Calculated properties

Formula; Symmetry; System; Theory; Remark; Result
MgSnTe2; P4/mmm; -; MACE-MPA-0 (machine-learned potential); -; heat of formation -0.5 eV per atom
MoSe2; -; sheet, +1% biaxial strain in its plane; MACE-MPA-0+D3(BJ) (machine-learned potential); without LO-TO splitting; highest Γ-point phonon frequency 336 cm-1
hexagonal Lu-Co-In compound Lu2CoIn3; No. 194; in the ferromagnetic phase; PBEsol; -; atomic volume 21 Å^3/atom
tetragonal InGaAl2N4 (indium gallium aluminum nitride); No. 111; -; SevenNet-l3i5 (machine-learned potential); -; atomic volume 12 Å^3/atom
β-NiZn; No. 221; uniaxial ε_[001] = -3.6%, ε_⊥ = 0; PBE; without LO-TO splitting; highest Γ-point phonon frequency 257 cm-1
monoclinic ordered Ga0.5Al0.5N; No. 8; biaxially strained by +1% in the (010) plane; CHGNet 0.3.0 (machine-learned potential); -; atomic volume 11 Å^3/atom
NbNiGe2Si2; C2; at 5 GPa; PBEsol; -; atomic volume 14 Å^3/atom
BiPS3; -; free-standing 2D crystal; PBE+D3(BJ); -; electron affinity (EA) 4.8 eV